First-principles data

## clean Si(001)-(2×1) with rebonded SB steps, reaction H2O(g) → OH* + H* (dissociative adsorption) at two neighbouring rebonded atoms at a step's foot (bare Si and bare Si), A = 4.73 nm² per surface cell
HSE06-D3(BJ)//r²SCAN+rVV10 results
remark: r2SCAN+rVV10 missed its lab check on barriers; the steps were kept buckled, though a level form with spins is lower in some methods
activation energy from the adsorbed state: 0.19 eV
transition-state energy relative to the separated reactants: -0.74 eV